Heusler AlPd2Sc, (110) surface plane, 6.7 Å film by vdW-DF-cx -> calculated bandgap 0.00 eV
RbLi2AcBi2 [C2/m] by HSE06 -> calculated bandgap 1.14 eV
rhombohedral PdMgF6 [R-3, #148], (10-10) surface plane, 5.8 Å film by HISS -> calculated bandgap 0.00 eV
hexagonal Ni3GeTe2 [P63/mmc, #194], isolated sheet, 2 layers by HSE06+D3(BJ) -> calculated bandgap 0.00 eV